* YTbRb$_{2}$O$_{4}$ (P$\bar{3}$m1, trigonal), vacancy on the oxygen sublattice, Wyckoff 2d, x = 1/3, y = 2/3, z = 0.59, chemical potentials most favourable to this defect: r2SCAN with HSE06 band edges (remark: further charges may be stable) defect formation energy of the +2 charge state for E$_{F}$ at the valence band edge -3.92 eV, defect formation energy of the +1 charge state for E$_{F}$ at the valence band edge -1.41 eV, defect formation energy of the 0 charge state for E$_{F}$ at the valence band edge 2.73 eV
* ZrMg$_{6}$O$_{8}$ (Fm$\bar{3}$m, cubic), vacancy on the oxygen sublattice, on the 24e position, fractional coordinates 0.24, 0, 0: DD-RSH-CAM (remark: The perfect crystal gains by a distortion that a defect or a carrier set off in another calculation, so it is probably unstable at 0 K, and these numbers are for the undistorted form) (2+/+) defect level above the top of the valence band 4.15 eV, (2+/+) defect level below the bottom of the conduction band 3.98 eV, (+/0) defect level above the top of the valence band 5.32 eV, (+/0) defect level below the bottom of the conduction band 2.81 eV, (0/-) defect level above the top of the valence band 7.20 eV, (0/-) defect level below the bottom of the conduction band 0.93 eV